First-principles data

According to AM05, B2 CdAu (Pm-3m) has a D(E) averaged from about 0.4 eV below to about 0.4 eV above EF of 0.247 states/eV per atom.
According to PBE, Hg6SSe4Te (P3m1) has an atomic volume of 31.0 Å^3/atom.
According to RPBE, the yttrium ruthenium tin silicide YRu3SnSi (P-6m2, hexagonal) (+3.6% biaxial strain parallel to (0001), zero out-of-plane strain) has a magnetization M of 0.14 μB per atom.
At the AM05 level, the Mn-Fe compound MnFe2 (Fmmm, orthorhombic) shows a D(E) averaged from about 0.2 eV below to about 0.2 eV above EF of 1.175 states/eV per atom, a mean carrier speed at the Fermi energy of 2.840 10⁵ m/s, a spin polarization near EF of 49.43 % and a highest spin moment of any atom of 2.268 Bohr magnetons.
At the HSE06@PBE level, the gallium aluminum nitride GaAlN2 (P3m1, trigonal) (+0.5% equibiaxial strain in (0001)) shows a computed band gap of 4.16 eV.
At the PBE level, the magnesium cadmium zinc sulfide MgCdZn2S4 (P3m1, trigonal) shows an electron band mass of 0.18 m0.
At the PBE+D3(BJ) level, PtSSe (C2/m, monoclinic) shows an atomic volume of 18.8 Å^3/atom.
According to LDA, BaSrHfTiO6 (Pmm2, orthorhombic) has a formation energy from the elements of -3.66 eV per atom.